Simulation summary

- the gas-phase oxidative addition Ir(acac) + SiH2Cl2 → Ir(SiH2Cl)(acac)Cl, acac: acetylacetonate: ωB97X-D3(BJ) activation entropy at 298 K and 1 bar (from separated reactants, singlet path) -175.6 J/(mol K), zero-point contribution to the activation enthalpy (from separated reactants, singlet path) 2.4 kJ/mol
- gas-phase reaction MoOF4 + SiH3OH → MoO(OSiH3)F3 + HF, second reactant: a molecular model of a lone silanol, in its smallest model; surface modeled: silica: ωB97X-D3(BJ) activation entropy at 298 K and 1 bar (from separated reactants, singlet path) -157.1 J/(mol K), zero-point contribution to the activation enthalpy (from separated reactants, singlet path) -3.4 kJ/mol
- gas-phase oxidative addition Ir(acac)(CO)2 + N2H4 → Ir(acac)(NH2)2(CO)2, acac: acetylacetonate: ωB97X-D3(BJ) (remark: spin-contaminated) activation entropy at 298 K and 1 bar (from separated reactants, singlet path) -160.3 J/(mol K), zero-point contribution to the activation enthalpy (from separated reactants, singlet path) -6.3 kJ/mol
- gas-phase ligand-exchange reaction SiCl(CH3)3 + BH3 → SiH(CH3)3 + BH2Cl: ωB97X-D3(BJ) activation entropy at 298 K and 1 bar (from separated reactants, singlet path) -144.2 J/(mol K), zero-point contribution to the activation enthalpy (from separated reactants, singlet path) 14.1 kJ/mol
- gas-phase ligand exchange Cu(iPr-amd) + SiH2Cl2 → CuCl + SiH2ClN(C(CH3)(NCH(CH3)2))(CH(CH3)2), iPr-amd: N,N'-diisopropylacetamidinate: ωB97X-D3(BJ) activation entropy at 298 K and 1 bar (from separated reactants, singlet path) -199.2 J/(mol K), zero-point contribution to the activation enthalpy (from separated reactants, singlet path) 6.4 kJ/mol
- the gas-phase reaction CH3CH2SH + cyclo[NHSiH2NHSiH2] → CH3CH2SSiH2NHSiH2NH2, second reactant: a molecular model of a silazane ring of two Si; surface modeled: silicon nitride: ωB97X-D3(BJ) (remark: a structure keeps a stray imaginary mode) activation entropy at 298 K and 1 bar (from separated reactants, singlet path) -176.3 J/(mol K), zero-point contribution to the activation enthalpy (from separated reactants, singlet path) 0.1 kJ/mol
- gas-phase abstraction Si(CH3)3(N(CH3)2) + CH3 → Si(CH2)(CH3)2(N(CH3)2) + CH4: ωB97X-D3(BJ) activation entropy at 298 K and 1 bar (from separated reactants, doublet path) -131.2 J/(mol K), zero-point contribution to the activation enthalpy (from separated reactants, doublet path) -2.4 kJ/mol
- insertion reaction WF6 + SiH2 → W(SiH2F)F5 in the gas phase: ωB97X-D3(BJ) activation entropy at 298 K and 1 bar (from separated reactants, singlet path) -122.6 J/(mol K), zero-point contribution to the activation enthalpy (from separated reactants, singlet path) 8.3 kJ/mol
- gas-phase abstraction Rh(cod)Cp + OH → Rh(cyclo[CH2CH2CHCHCH2CHCHCH])Cp + H2O, cod: 1,5-cyclooctadiene: ωB97X-D3(BJ) activation entropy at 298 K and 1 bar (from separated reactants, doublet path) -145.0 J/(mol K), zero-point contribution to the activation enthalpy (from separated reactants, doublet path) -4.7 kJ/mol
- formation of W(OH)2F4 from WOF4 and H2O via gas-phase addition: ωB97X-D3(BJ) (ωB97X-V for some structures) activation entropy at 298 K and 1 bar (from separated reactants, singlet path) -143.2 J/(mol K), zero-point contribution to the activation enthalpy (from separated reactants, singlet path) -1.2 kJ/mol
- gas-phase reaction CoCp(CO) + Si(NH2)(OSiH3)3 → CoH(NHSi(OSiH3)3)Cp(CO), second reactant: a molecular model of an amino group on oxide; surface modeled: silicon oxynitride: ωB97X-D3(BJ) activation entropy at 298 K and 1 bar (from separated reactants, singlet path) -233.1 J/(mol K), zero-point contribution to the activation enthalpy (from separated reactants, singlet path) -0.7 kJ/mol
- gas-phase reaction MoOF4 + C6H5OH → Mo(OC6H5)(OH)F4, second reactant: a molecular model of a phenolic hydroxyl; surface modeled: an oxidised carbon mask, or a resist: ωB97X-D3(BJ) (ωB97X-V for some structures) activation entropy at 298 K and 1 bar (from separated reactants, singlet path) -170.1 J/(mol K), zero-point contribution to the activation enthalpy (from separated reactants, singlet path) -7.9 kJ/mol
- reaction of BBr3 with CH3OH to form BBr2OCH3 and HBr in the gas phase: ωB97X-D3(BJ) activation entropy at 298 K and 1 bar (from separated reactants, singlet path) -157.5 J/(mol K), zero-point contribution to the activation enthalpy (from separated reactants, singlet path) -5.5 kJ/mol
- gas-phase ligand-exchange reaction NbF5 + SiH2Cl2 → NbClF4 + SiH2ClF: ωB97X-D3(BJ) activation entropy at 298 K and 1 bar (from separated reactants, singlet path) -166.4 J/(mol K), zero-point contribution to the activation enthalpy (from separated reactants, singlet path) 3.6 kJ/mol
- insertion reaction SiH(CH3)3 + SiH2 → CH3Si(CH3)2SiH3 in the gas phase: ωB97X-D3(BJ) activation entropy at 298 K and 1 bar (from separated reactants, singlet path) -150.5 J/(mol K), zero-point contribution to the activation enthalpy (from separated reactants, singlet path) 9.1 kJ/mol
- gas-phase reaction HCl + Si(OCH3)(OSiH3)3 → CH3OH + SiCl(OSiH3)3, second reactant: a molecular model of a methoxy group; surface modeled: silica: ωB97X-D3(BJ) activation entropy at 298 K and 1 bar (from separated reactants, singlet path) -189.6 J/(mol K), zero-point contribution to the activation enthalpy (from separated reactants, singlet path) 18.7 kJ/mol
- the gas-phase reaction HF + Si(OH)3(Si(OH)3) → SiH(OH)3 + SiF(OH)3, second reactant: a molecular model of an oxygen vacancy, which is an Si-Si bond; surface modeled: silica: ωB97X-D3(BJ) activation entropy at 298 K and 1 bar (from separated reactants, singlet path) -154.3 J/(mol K), zero-point contribution to the activation enthalpy (from separated reactants, singlet path) 1.8 kJ/mol
- gas-phase reaction HfI4 + Si(OCH3)(OSiH3)3 → Hf(CH3O)I3 + SiI(OSiH3)3, second reactant: a molecular model of a methoxy group; surface modeled: silica: ωB97X-D3(BJ) (remark: another of the model's groups binds in the highest saddle, which may lie too low) activation entropy at 298 K and 1 bar (from separated reactants, singlet path) -250.1 J/(mol K), zero-point contribution to the activation enthalpy (from separated reactants, singlet path) 7.4 kJ/mol
- the gas-phase reaction Hf(CH3O)(MeCp)2(CH3) + SiH3NHSiH3 → Hf(N(SiH3)2)(CH3O)(MeCp)(CH3) + MeCpH, second reactant: a molecular model of an imide bridge; surface modeled: silicon nitride; MeCpH: 1-methylcyclopentadiene: ωB97X-D3(BJ) activation entropy at 298 K and 1 bar (from separated reactants, singlet path) -209.7 J/(mol K), zero-point contribution to the activation enthalpy (from separated reactants, singlet path) -7.7 kJ/mol
- the gas-phase reaction HfCpCl3 + Si(OOH)(OSiH3)3 → Hf(OOSi(OSiH3)3)Cl3 + CpH, second reactant: a molecular model of a hydroperoxide; surface modeled: silica: ωB97X-D3(BJ) (remark: another of the model's groups binds in the highest saddle, which may lie too low) activation entropy at 298 K and 1 bar (from separated reactants, singlet path) -230.5 J/(mol K), zero-point contribution to the activation enthalpy (from separated reactants, singlet path) -12.2 kJ/mol
- gas-phase reaction between NiCl2 and atomic H yielding NiCl and HCl by abstraction: ωB97X-D3(BJ) activation entropy at 298 K and 1 bar (from separated reactants, doublet path) -92.3 J/(mol K), zero-point contribution to the activation enthalpy (from separated reactants, doublet path) 12.5 kJ/mol
- gas-phase reaction HfCpCl3 + SiH3OH → Hf(OSiH3)CpCl2 + HCl, second reactant: a molecular model of a lone silanol, in its smallest model; surface modeled: silica: ωB97X-D3(BJ) activation entropy at 298 K and 1 bar (from separated reactants, singlet path) -185.2 J/(mol K), zero-point contribution to the activation enthalpy (from separated reactants, singlet path) -5.8 kJ/mol
- gas-phase reaction between InCl3 and atomic H yielding InCl2 and HCl by abstraction: ωB97X-D3(BJ) activation entropy at 298 K and 1 bar (from separated reactants, doublet path) -84.7 J/(mol K), zero-point contribution to the activation enthalpy (from separated reactants, doublet path) 9.1 kJ/mol
- the gas-phase reaction Hf(CH3)2Cp2 + cyclo[CH2SiH2CH2SiH2] → Hf(CH2SiH2CH2SiH2CH3)(CH3)Cp2, second reactant: a molecular model of a carbosilane ring of two Si; surface modeled: a low-k organosilicate: ωB97X-D3(BJ) (remark: another of the model's groups binds in the highest saddle, which may lie too low) activation entropy at 298 K and 1 bar (from separated reactants, singlet path) -226.6 J/(mol K), zero-point contribution to the activation enthalpy (from separated reactants, singlet path) 19.0 kJ/mol
- reaction of In(CH3)3 with HCl to form In(CH3)2Cl and CH4 in the gas phase: ωB97X-D3(BJ) activation entropy at 298 K and 1 bar (from separated reactants, singlet path) -145.6 J/(mol K), zero-point contribution to the activation enthalpy (from separated reactants, singlet path) 1.9 kJ/mol
- gas-phase reaction CoCp(CO)2 + Si(NH2)4 → Co(NHSi(NH2)3)(CO)2 + CpH, second reactant: a molecular model of an amino group; surface modeled: silicon nitride: ωB97X-D3(BJ) (remark: another of the model's groups binds in the highest saddle, which may lie too low) activation entropy at 298 K and 1 bar (from separated reactants, triplet path) -142.8 J/(mol K), zero-point contribution to the activation enthalpy (from separated reactants, triplet path) -20.1 kJ/mol
- gas-phase reaction MoOF4 + SiH(NH2)3 → MoH(O)F3 + SiF(NH2)3, second reactant: a molecular model of a hydride on nitride; surface modeled: silicon nitride: ωB97X-D3(BJ) (remark: another of the model's groups binds in the highest saddle, which may lie too low) activation entropy at 298 K and 1 bar (from separated reactants, singlet path) -203.1 J/(mol K), zero-point contribution to the activation enthalpy (from separated reactants, singlet path) 14.3 kJ/mol
- gas-phase ligand exchange SiH3N(CH3)2 + Al(C2H5)3 → SiH3CH2CH3 + Al(N(CH3)2)(C2H5)2: ωB97X-D3(BJ) activation entropy at 298 K and 1 bar (from separated reactants, singlet path) -222.8 J/(mol K), zero-point contribution to the activation enthalpy (from separated reactants, singlet path) 14.2 kJ/mol
- the gas-phase protolysis AlF3 + HCl → AlClF2 + HF: ωB97X-D3(BJ) activation entropy at 298 K and 1 bar (from separated reactants, singlet path) -134.1 J/(mol K), zero-point contribution to the activation enthalpy (from separated reactants, singlet path) 1.3 kJ/mol
- gas-phase silylation Cu(acac)2 + SiH4 → Cu(SiH3)(acac) + Hacac, Hacac: acetylacetone (enol), acac: acetylacetonate: ωB97X-D3(BJ) activation entropy at 298 K and 1 bar (from separated reactants, doublet path) -121.3 J/(mol K), zero-point contribution to the activation enthalpy (from separated reactants, doublet path) -3.7 kJ/mol
- the gas-phase addition Ta((CH3)3CN)(N(CH3)2)3 + NH3 → Ta((CH3)3CNH)(N(CH3)2)3(NH2): ωB97X-D3(BJ) activation entropy at 298 K and 1 bar (from separated reactants, singlet path) -153.8 J/(mol K), zero-point contribution to the activation enthalpy (from separated reactants, singlet path) -3.8 kJ/mol
- gas-phase reaction MoCl5 + SiF(OSiH3)3 → MoCl4F + SiCl(OSiH3)3, second reactant: a molecular model of a fluoride; surface modeled: silica: ωB97X-D3(BJ) activation entropy at 298 K and 1 bar (from separated reactants, doublet path) -209.2 J/(mol K), zero-point contribution to the activation enthalpy (from separated reactants, doublet path) 2.2 kJ/mol